- amorphous SiO2 surface bearing 4.1 OH groups per nm², reaction MoF6 → MoF5* + F* at a full inhibitor layer of ethanol (bound by EtOH + OH* → C2H5O* + H2O; 3.4 per nm²), less one molecule per cell,, 1.45 nm² cell, gas at 10 Pa: transition-state theory on rev-vdW-DF2//r²SCAN+rVV10 (remark: not checked against measurements; a product has no bond to the surface, and might desorb; one patch of a glass that a learned potential made; the product can fall back, so it assumes a further step that takes 1 s; the slab has a lower form; with estimated vibrations) log10(net TOF / s⁻¹) at 250 °C, without competing reactions -8.2, log10(net TOF / s⁻¹) at 400 °C, without competing reactions -8.8, log10(net TOF / s⁻¹) at 550 °C, without competing reactions -9.7
- dipolar dissociation (DD) channel e⁻ + C2F3Br → [CF2]⁻ + [CFBr]⁺ + e⁻ (gas phase), parent molecule: bromotrifluoroethylene: CCSD(T)//ωB97X-D3(BJ) (remark: not checked against measurements) thermodynamic threshold energy at 0 K 13.23 eV
- TS1 structure for attack of H3PO4 on In(OH)2(H2O)-NHIn(OH)2(H2O) (a molecular model of InN) leading to In–N cleavage in water, 3 further explicit waters, etchant at 1 mol/L, a path on which the metal first binds the new group; at this point: In-O forms: B3LYP-D4/C-PCM length of the In–N bond to the leaving group 2.147 angstrom, unsigned wavenumber of the imaginary mode 54 1/cm, In-O distance (forming bond) 3.211 angstrom, entering group–reaction centre–leaving group angle 64 °
- the reaction RhH(PF3)4(g) + Al(CH3)3(g) → RhAl(s) + 4 PF3(g) + C2H6(g) + CH4(g): rev-vdW-DF2 (remark: this method missed its lab check, putting depositions too far uphill) ΔE_elec of reaction -1.55 eV, ΔG at 200 °C with each gas at 1 bar -4.14 eV, ΔG at 300 °C with each gas at 1 bar -4.65 eV, ΔG at 400 °C with each gas at 1 bar -5.15 eV
- reaction Ti(N(CH3)2)2(NH)* → Ti(N(CH3)2)(NH)* + N(CH3)2* on N/Ti-terminated TiN(100): r²SCAN+rVV10//rev-vdW-DF2 (remark: this method puts whole depositions too far uphill) surface reaction energy ΔE, each adsorbate in its own cell 1.23 eV
- cassiterite (stannic oxide), lithium incorporated on the tin sublattice, charge -3, no free-carrier scattering, 1e20 defects/cm³, averaged over directions: r²SCAN + T-matrix and Boltzmann transport (remark: this method missed its lab check on dopants that give free carriers; the defect's scattering is probably a little low) LTC at 300 K with a 20 nm boundary MFP 9.11 W/(m K), LTC at 300 K with a 100 nm boundary MFP 15.3 W/(m K), LTC at 300 K with a 1000 nm boundary MFP 23.2 W/(m K)
- the aqueous cleavage of the Si-F bond of Si(OSiH3)(OH)2-F (a cluster model of fluorinated SiO2) by OH⁻, 3 further explicit waters, etchant at 1 mol/L, an alternative to the lowest path found, associative path: ωB97M-V/C-PCM//B3LYP-D4 (remark: this method missed its lab check) maximum Gibbs energy rise from the reactants or any minimum to a later transition state at 25 °C 56.1 kJ mol⁻¹
- an extra Li atom in amorphous Ti37Al27C36, relaxed from the largest voids, mean over sites: RPBE on r²SCAN geometries (remark: not checked against measurements; a learned potential made the glass) formation energy with μ_Li = E(bulk Li) 0.18 eV
- non-crystalline In–Ga–Zn oxide with [In]:[Ga]:[Zn] = 1:1:4, O atom (neighbours Zn at 1.99 Å (which has 4 O), Zn at 2.01 Å (4 O), Zn at 2.11 Å (4 O), In at 2.18 Å (6 O)), defect-free, quenched sample 4: DFT (r2SCAN) (remark: not checked against measurements; a learned potential made the glass) initial-state ΔBE(O 1s) vs. the O mean in the defect-free film 0.19 eV
- the aqueous cleavage of the Si-O bond of Si(CH2CH2CF3)(OH)2-OSiH3 (a cluster model of a low-k film or a silane's monolayer) by F⁻, 3 further explicit waters, etchant at 1 mol/L, associative path: ωB97M-V/SMD//B3LYP-D4 (remark: this method missed its lab check; the change with temperature is unreliable) maximum Gibbs energy rise from the reactants or any minimum to a later transition state at 80 °C 77.1 kJ mol⁻¹, log10 of the Eyring rate constant per bond (s⁻¹) at 80 °C and 1 M etchant 1.5
- the gas-phase oxidative addition RhCp(CO) + CH4 → RhH(CH3)Cp(CO): ωB97M-V//ωB97X-D3(BJ) κ_Eck at 100 °C for the highest-lying TS 1, κ_Eck at 200 °C for the highest-lying TS 1, κ_Eck at 300 °C for the highest-lying TS 1, κ_Eck at 400 °C for the highest-lying TS 1
- loss of one H atom from adsorbed CH4 to the Hf/N-terminated HfN(100) surface, leaving CH3* and H*: optB88-vdW//rev-vdW-DF2 (remark: the same calculation in rev-vdW-DF2 missed its lab check) TS energy vs. gas-phase reactant 1.06 eV
- Pca2₁ HfO2 with 6.25% Sc on cation sites, compensated by vacancies on 1.56% of O sites, (111) film at +1% biaxial strain, one quasi-random Hf30Sc2O63 cell, single domain, axis 1 the long one and 3 along the polarization as counted from fluorite: DFT (LDA) (remark: not checked against measurements) piezoelectric tensor component e33 -1.16 C/m², piezoelectric tensor component e31 -1.30 C/m², piezoelectric tensor component e32 -1.28 C/m², piezoelectric tensor component e15 -0.17 C/m², piezoelectric tensor component e24 0.71 C/m²
- gas-phase dissociative electron attachment e⁻ + GaMe(OMe)2 → Ga(OMe)2⁻ + CH3: r²SCAN-D4//ωB97X-D3(BJ) (remark: not checked against measurements) thermodynamic threshold energy at 0 K 0.87 eV
- NH2- and NH-covered beta-phase Si3N4(0001) (6.0 and 6.0 per nm², respectively), Ti atom (bonded to 4 I, and to N of the surface) of intact adsorbed TiI4, coverage 0.67 per nm²: r²SCAN ΔSCF on r²SCAN+rVV10 geometries (remark: not checked against measurements; a bond of the surface opens; less sure for a transition metal in a compound) initial-state part of the Ti 2p3/2 shift (relative to Ti bonded to 4 I in gaseous titanium tetraiodide) -1.92 eV
- Mg + Mn system (two neutral atoms in free space), lowest electronic state found: scalar-relativistic r²SCAN splitting between the two lowest-energy electron configurations found (R = 1.5 Å) 0.64 eV, splitting between the two lowest-energy electron configurations found (R = 1.6 Å) 0.41 eV, splitting between the two lowest-energy electron configurations found (R = 1.8 Å) 0.08 eV, splitting between the two lowest-energy electron configurations found (R = 2 Å) 0.54 eV, splitting between the two lowest-energy electron configurations found (R = 2.2 Å) 0.42 eV, splitting between the two lowest-energy electron configurations found (R = 2.4 Å) 0.20 eV
- bare Ru(0001), C atom (bonded to O and Ru, and to 3 Ru of the surface; one of 3 alike) of intact adsorbed tricarbonyl(1,3-cyclohexadiene)ruthenium, coverage 0.99 per nm²: r²SCAN on r²SCAN+rVV10 geometries (remark: at best metastable, as a reacted form is lower) net Bader charge of the carbon atom in the ground state 0.43 e, QTAIM charge of C in the presence of the core hole, including the hole's charge -0.26 e, Bader electron gain ΔN of the adsorbate in response to core ionization (overestimates the transferred charge) 1.07, spread of initial-state C 1s binding-energy shifts over like sites (maximum minus minimum) 0.10 eV
- CrB-type NbB (Cmcm), r2SCAN structure, axes c < a < b: LAK v_F (Fermi-surface average) 7.06 ×10⁵ m/s
- Si3Ge (P-4m2) doped with 2.5×10²⁰ cm⁻³ phosphorus (2.08% of the Ge sites), ordered alloy, periodic array of neutral dopants, at the undoped r2SCAN lattice, no spin-orbit coupling: LAK on r²SCAN geometries (remark: not checked against measurements) dopant scattering strength for electrons 0.18 eV from the band edge at scattering vector 0.38 Å⁻¹, as rms matrix element times cell volume 56 eV Å³
- 3C-silicon carbide, tungsten incorporated on the carbon sublattice, charge +4, W relaxed off the site, like an interstitial beside a vacancy, no free-carrier scattering, 1e20 defects/cm³: PBEsol (partly with r²SCAN force constants) + T-matrix and Boltzmann transport (remark: the same calculation in r2SCAN missed its lab check on dopants that give free carriers; may not be converged in the phonon mesh) lattice thermal conductivity κ_L at 300 K in the mass-only approximation for defect scattering 156 W/(m K)
- reaction CHNH(a) → CNH(a) + H(a) on PtSi(011), Si termination, b < a < c axis convention: r²SCAN+rVV10//rev-vdW-DF2 (remark: not checked against measurements) surface reaction energy ΔE, each adsorbate in its own cell 0.61 eV
- pristine InP(110), reaction Sb (adatom) + P (top layer) → Sb (top layer) + P (adatom) (incorporation of an adatom), 1.47 nm² cell: rev-vdW-DF2//r²SCAN+rVV10 (remark: not checked against measurements; includes a rearrangement of the surface) incorporation energy (negative if favourable) 0.33 eV
- Ni (Fm-3m), Ru migration by the vacancy mechanism, path: the lowest for long-range travel, on Ni's site, paired with a vacancy of Ni: DFT (PBEsol) barrier height for migration 1.49 eV
- Os3Sn7 (#229), r2SCAN structure: LAK + Boltzmann transport with a constant mean free path (remark: not checked against measurements) three-axis average of the transverse orbital MR at a field-mean free path product of 100 T nm 5.3 %, three-axis average of the transverse orbital MR at a field-mean free path product of 1000 T nm 130 %, three-axis-averaged longitudinal orbital magnetoresistance at Bλ = 100 T·nm 3.5 %, three-axis-averaged longitudinal orbital magnetoresistance at Bλ = 1000 T·nm 52 %